Simulation summary

Compound  Symmetry  System  Functional  Remark  Result
α-quartz silica  -  defect pair of a carbon atom occupying a silicon lattice site and an aluminum atom occupying a silicon lattice site, charge +1, spin 1, about C1 symmetry, nucleus: O with 1 Si at 1.61 Å and 1 Al at 1.69 Å, 3.37 Å from the atom with the most spin  PBEsol on HSE06 geometries  -  ¹⁷O A_iso -4.71 MHz; axial component of the ¹⁷O hyperfine tensor, (A∥ − A_iso)/2 -9.48 MHz; ¹⁷O quadrupole coupling constant -2.91 MHz; atomic spin population (Voronoi partitioning) 0.132 electrons
m-hafnium oxide  -  lithium atom occupying a hafnium lattice site, charge -2, spin 1/2, about C1 symmetry, nucleus: O with 3 Hf at 2.04 to 2.18 Å, 2.73 Å from the atom with the most spin  DD-PBE0 on HSE06 geometries  this charge is never the stable one  ¹⁷O A_iso -9.20 MHz; axial component of the ¹⁷O hyperfine tensor, (A∥ − A_iso)/2 -7.08 MHz; ¹⁷O quadrupole coupling constant 1.22 MHz; atomic spin population (Voronoi partitioning) 0.039 electrons
hafnium silicate  I41/amd, No. 141  phosphorus atom occupying a silicon lattice site, charge 0, spin 1/2, about C2 symmetry, nucleus: O with 1 P at 1.68 Å and 2 Hf at 2.12 to 2.17 Å, 1.68 Å from the atom with the most spin, mean of 2 alike  DD-PBE0 on HSE06 geometries  this charge is never the stable one  ¹⁷O A_iso -150 MHz; axial component of the ¹⁷O hyperfine tensor, (A∥ − A_iso)/2 -27.7 MHz; ¹⁷O quadrupole coupling constant -4.20 MHz; atomic spin population (Voronoi partitioning) 0.173 electrons
HZO  Pc, No. 7  copper atom occupying a hafnium lattice site, polar orthorhombic phase, Hf and Zr in alternate (001) planes, charge -1, spin 1, about C1 symmetry, nucleus: O with 1 Cu at 1.93 Å and 2 Zr at 2.04 to 2.16 Å, 1.93 Å from the atom with the most spin  PBEsol on HSE06 geometries  -  ¹⁷O A_iso -22.3 MHz; axial component of the ¹⁷O hyperfine tensor, (A∥ − A_iso)/2 -19.0 MHz; ¹⁷O quadrupole coupling constant -5.64 MHz; atomic spin population (Voronoi partitioning) 0.237 electrons
wurtzite ZnO  P63mc  Cu on Zn's site next to a vacancy of Zn, charge +1, spin 2, about C1 symmetry, nucleus: O with 1 Cu at 1.94 Å and 3 Zn at 1.94 to 2.01 Å, 1.94 Å from the atom with the most spin  PBEsol on HSE06 geometries  the ground state is unsure; sensitive to the k-mesh  ¹⁷O A_iso -3.89 MHz; axial component of the ¹⁷O hyperfine tensor, (A∥ − A_iso)/2 1.07 MHz; ¹⁷O quadrupole coupling constant 0.52 MHz; atomic spin population (Voronoi partitioning) 0.162 electrons
sinoite (disilicon dinitride oxide)  -  copper atom occupying a silicon lattice site, charge -1, spin 1, about C1 symmetry, nucleus: O with 1 Si at 1.59 Å and 1 Cu at 1.82 Å, 1.82 Å from the atom with the most spin  HSE06  -  ¹⁷O A_iso -23.4 MHz; axial component of the ¹⁷O hyperfine tensor, (A∥ − A_iso)/2 -6.06 MHz; ¹⁷O quadrupole coupling constant -3.40 MHz; quadrupolar asymmetry parameter ηQ 0.07; atomic spin population (Voronoi partitioning) 0.119 electrons; site-projected net spin of s character (PAW sphere) 0.006 electrons
bixbyite indium oxide  -  defect pair of a nitrogen atom occupying an oxygen lattice site and a nitrogen atom occupying an oxygen lattice site, charge +1, spin 1/2, about C2 symmetry, nucleus: O with 4 In at 2.13 to 2.24 Å, 2.77 Å from the atom with the most spin, mean of 2 alike  r2SCAN on HSE06 geometries  in a test radical the isotropic part was over 25% off the all-electron value  ¹⁷O A_iso -16.2 MHz; axial component of the ¹⁷O hyperfine tensor, (A∥ − A_iso)/2 -4.65 MHz
α-quartz GeO2  P3121  vacancy of Ge, charge -1, spin 1/2, about C1 symmetry, nucleus: O with 1 O at 1.45 Å and 1 Ge at 1.81 Å, part of the defect, 2.9 Å from the atom with the most spin  r2SCAN on HSE06 geometries  this charge is never the stable one; in a test radical the isotropic part was over 25% off the all-electron value  ¹⁷O A_iso -2.63 MHz; axial component of the ¹⁷O hyperfine tensor, (A∥ − A_iso)/2 -1.58 MHz
monoclinic gallium oxide  -  carbon atom occupying an oxygen lattice site, charge +3, spin 1/2, on the O site with 3 Ga at a mean 1.91 Å, about C1 symmetry, nucleus: O with 1 C at 1.37 Å and 2 Ga at 1.94 to 2.20 Å, 1.37 Å from the atom with the most spin  HSE06  this charge is never the stable one  ¹⁷O A_iso -8.38 MHz; axial component of the ¹⁷O hyperfine tensor, (A∥ − A_iso)/2 -14.9 MHz; ¹⁷O quadrupole coupling constant -6.80 MHz; quadrupolar asymmetry parameter ηQ 0.89; atomic spin population (Voronoi partitioning) 0.081 electrons; site-projected net spin of s character (PAW sphere) 0.001 electrons
InGaZnO4  P2/m  Si on Ga's site next to interstitial O, Ga and Zn ordered in rows, charge 0, spin 1/2, about C1 symmetry, nucleus: O with 1 Si at 1.70 Å and 1 Zn at 1.93 Å, part of the defect and with the most spin  HSE06  this charge is never the stable one  ¹⁷O A_iso -51.2 MHz; axial component of the ¹⁷O hyperfine tensor, (A∥ − A_iso)/2 -87.2 MHz; ¹⁷O quadrupole coupling constant -7.88 MHz; quadrupolar asymmetry parameter ηQ 0.81; atomic spin population (Voronoi partitioning) 0.519 electrons; site-projected net spin of s character (PAW sphere) 0.010 electrons
alpha-alumina  -  oxygen self-interstitial, charge +1, spin 1/2, about C1 symmetry, nucleus: O with 4 Al at 1.87 to 2.03 Å, 3.47 Å from the atom with the most spin  HSE06  -  ¹⁷O A_iso -6.26 MHz; axial component of the ¹⁷O hyperfine tensor, (A∥ − A_iso)/2 -3.69 MHz; ¹⁷O quadrupole coupling constant 2.29 MHz; quadrupolar asymmetry parameter ηQ 0.74; atomic spin population (Voronoi partitioning) 0.020 electrons; site-projected net spin of s character (PAW sphere) 0.001 electrons
monoclinic zirconia  -  defect pair of hydrogen at an interstitial site and fluorine at an interstitial site, charge +1, spin 1/2, about C1 symmetry, nucleus: O with 3 Zr at 2.07 to 2.18 Å and 1 O at 2.25 Å, 2.25 Å from the atom with the most spin  PBEsol on HSE06 geometries  -  ¹⁷O A_iso -38.0 MHz; axial component of the ¹⁷O hyperfine tensor, (A∥ − A_iso)/2 -38.2 MHz; ¹⁷O quadrupole coupling constant -3.60 MHz; atomic spin population (Voronoi partitioning) 0.242 electrons
tetragonal strontium titanate  I4/mcm, No. 140  copper atom occupying a titanium lattice site, charge -2, spin 1/2, about C1 symmetry, nucleus: O with 1 Ti at 1.80 Å, 1 Cu at 2.07 Å and 4 Sr at 2.60 to 2.87 Å, 2.07 Å from the atom with the most spin  HSE06  some of the distortion may be the host's own  ¹⁷O A_iso -21.7 MHz; axial component of the ¹⁷O hyperfine tensor, (A∥ − A_iso)/2 -4.81 MHz; ¹⁷O quadrupole coupling constant -0.82 MHz; quadrupolar asymmetry parameter ηQ 0.30; atomic spin population (Voronoi partitioning) 0.023 electrons; site-projected net spin of s character (PAW sphere) 0.003 electrons
4H-silicon carbide  -  defect pair of oxygen at an interstitial site and oxygen at an interstitial site, 4H polytype, charge -1, spin 1/2, about C1 symmetry, nucleus: O with 3 Si at 1.75 to 1.91 Å, part of the defect, 2.1 Å from the atom with the most spin  DD-PBE0 on HSE06 geometries  this charge is never the stable one  ¹⁷O A_iso -44.9 MHz; axial component of the ¹⁷O hyperfine tensor, (A∥ − A_iso)/2 -49.8 MHz; ¹⁷O quadrupole coupling constant -5.34 MHz; atomic spin population (Voronoi partitioning) 0.272 electrons
MgO  Fm-3m  C on O's site, charge +3, spin 1/2, about Cs symmetry, nucleus: O with 6 Mg at 1.99 to 2.15 Å, 3.94 Å from the atom with the most spin, mean of 2 alike  HSE06  this charge is never the stable one  ¹⁷O A_iso -0.88 MHz; axial component of the ¹⁷O hyperfine tensor, (A∥ − A_iso)/2 -0.44 MHz; ¹⁷O quadrupole coupling constant -0.42 MHz; quadrupolar asymmetry parameter ηQ 0.53; atomic spin population (Voronoi partitioning) 0.002 electrons; local p-channel spin population (PAW-sphere projection) 0.001 electrons
rutile titanium dioxide  -  tungsten atom occupying a titanium lattice site, charge +1, spin 1/2, about D2h symmetry, nucleus: O with 2 Ti at 1.96 to 2.00 Å and 1 W at 1.98 Å, 1.98 Å from the atom with the most spin, mean of 4 alike  PBEsol on HSE06 geometries  -  ¹⁷O A_iso 2.92 MHz; axial component of the ¹⁷O hyperfine tensor, (A∥ − A_iso)/2 -4.34 MHz; atomic spin population (Voronoi partitioning) 0.034 electrons